Computed values

[r2SCAN+rVV10 shifted to the HSE06 gap] RbYCdCl6 (space group No. 163): photon energy at which the direct absorption coefficient reaches 1 μm⁻¹ = 5.79 eV, calculated absorption threshold measured from the band-gap energy = 0.07 eV, photon energy at which the direct absorption coefficient reaches 10 μm⁻¹ = 6.19 eV, direct contribution to the absorption coefficient at 589 nm = 0.00 per μm, photovoltaic efficiency limit of a 0.5 μm film from direct optical transitions = 0.0 %
[r2SCAN+U shifted to the HSE06 gap] KMnH2BP2O9 (space group No. 14): photon energy at which the direct absorption coefficient reaches 1 μm⁻¹ = 6.31 eV, calculated absorption threshold measured from the band-gap energy = 0.63 eV, photon energy at which the direct absorption coefficient reaches 10 μm⁻¹ = 8.38 eV, direct contribution to the absorption coefficient at 589 nm = 0.00 per μm, photovoltaic efficiency limit of a 0.5 μm film from direct optical transitions = 0.0 %
[r2SCAN+rVV10 shifted to the HSE06 gap] Cs2Rb2Sb2O5 (space group Cm): photon energy at which the direct absorption coefficient reaches 1 μm⁻¹ = 3.94 eV, calculated absorption threshold measured from the band-gap energy = 0.03 eV, photon energy at which the direct absorption coefficient reaches 10 μm⁻¹ = 4.06 eV, direct contribution to the absorption coefficient at 589 nm = 0.00 per μm, photovoltaic efficiency limit of a 0.5 μm film from direct optical transitions = 0.1 %
[r2SCAN+U shifted to the HSE06 gap] Na3U4O12 (space group No. 148): photon energy at which the direct absorption coefficient reaches 1 μm⁻¹ = 4.48 eV, calculated absorption threshold measured from the band-gap energy = 1.57 eV, photon energy at which the direct absorption coefficient reaches 10 μm⁻¹ = 4.70 eV, direct contribution to the absorption coefficient at 589 nm = 0.00 per μm, photovoltaic efficiency limit of a 0.5 μm film from direct optical transitions = 0.9 %
[r2SCAN+rVV10 shifted to the HSE06 gap] LiHCO3 (lithium hydrogen carbonate) (space group No. 2): photon energy at which the direct absorption coefficient reaches 1 μm⁻¹ = 7.69 eV, calculated absorption threshold measured from the band-gap energy = 0.29 eV, photon energy at which the direct absorption coefficient reaches 10 μm⁻¹ = 8.80 eV, direct contribution to the absorption coefficient at 589 nm = 0.00 per μm, photovoltaic efficiency limit of a 0.5 μm film from direct optical transitions = 0.0 %
[r2SCAN+rVV10 shifted to the HSE06 gap] CaHI (calcium hydride iodide) (space group No. 129): photon energy at which the direct absorption coefficient reaches 1 μm⁻¹ = 4.98 eV, calculated absorption threshold measured from the band-gap energy = 0.85 eV, photon energy at which the direct absorption coefficient reaches 10 μm⁻¹ = 5.13 eV, direct contribution to the absorption coefficient at 589 nm = 0.00 per μm, photovoltaic efficiency limit of a 0.5 μm film from direct optical transitions = 0.0 %
[r2SCAN shifted to the HSE06 gap] TiSnF6 (space group C2/m): photon energy at which the direct absorption coefficient reaches 1 μm⁻¹ = 3.87 eV, calculated absorption threshold measured from the band-gap energy = 0.07 eV, photon energy at which the direct absorption coefficient reaches 10 μm⁻¹ = 4.04 eV, direct contribution to the absorption coefficient at 589 nm = 0.00 per μm, photovoltaic efficiency limit of a 0.5 μm film from direct optical transitions = 0.1 %
[r2SCAN+rVV10 shifted to the HSE06 gap] C8H6BCl2N (space group No. 2): photon energy at which the direct absorption coefficient reaches 1 μm⁻¹ = 3.79 eV, calculated absorption threshold measured from the band-gap energy = 0.00 eV, photon energy at which the direct absorption coefficient reaches 10 μm⁻¹ = 3.82 eV, direct contribution to the absorption coefficient at 589 nm = 0.00 per μm, photovoltaic efficiency limit of a 0.5 μm film from direct optical transitions = 0.3 %